DFT results

Calculations on one Ta atom on free-standing pristine monolayer 1H-WSe2, at 2% biaxial tension with rev-vdW-DF2 on r2SCAN+rVV10 geometries (remark: not checked against measurements; the top is a crossing of two electronic states; assumes that the spin changes freely) yield a barrier to pass through the sheet from its deepest site of 2.83 eV.

Calculations on one Mo atom on suspended single-layer 1H-MoS₂ with two adjacent S2 double vacancies, each an empty column with rev-vdW-DF2 on r2SCAN+rVV10 geometries (remark: not checked against measurements; leaving the opening costs more) yield a barrier to pass through the sheet from its deepest site of 1.77 eV.

Calculations on one oxygen atom on suspended defect-free monolayer 1H-WSe₂ with RPBE-D3(0) on r2SCAN+rVV10 geometries (remark: r2SCAN+rVV10 missed the one such barrier measured; a lower site may be missing; the highest hop lies on one face, not in the crossing; partly strain, at r2SCAN+rVV10's lattice constant) yield a barrier to pass through the sheet from its deepest site of 1.73 eV.

Calculations on single Re atom on freestanding 1T-PtS₂ monolayer with two S vacancies at nearest sites on opposite faces with r2SCAN+rVV10 (remark: not checked against measurements; may not be converged; the empty opening is metastable; a lower state that displaces an atom of the sheet isn't counted) yield a barrier to pass through the sheet from its deepest site of 1.40 eV.